Compound, Space group, Case, Method, Remark, Surface energy per unit area [J/m2], experiment
monoclinic InGaAl2N4, "Cm, No. 8", "(010) facet, 6.5 Å slab", PET-OMAD-S+D3(BJ) (machine-learned potential), -, 2.21, -
ferroelectric orthorhombic ZrO2, -, "(100) facet, 10.5 Å slab", PBE, doubtful: it includes the strain energy of another functional's geometry, 1.14, "ZrO2 (monoclinic, P21/c): mean surface energy = 2.9 J/m² (surface enthalpy, hydrated surface, averaged over facets, calorimetry on nanoparticles)"
rhombohedral Cd2Zn3S3Te2, "R3m, No. 160", "(11-20) facet, 8.2 Å slab", PBE+D3, doubtful: it includes the strain energy of another functional's geometry, 0.32, -
hexagonal HfNbN2, "P-6m2, No. 187", "(11-20) facet, 4.6 Å slab", PBE, -, 2.32, -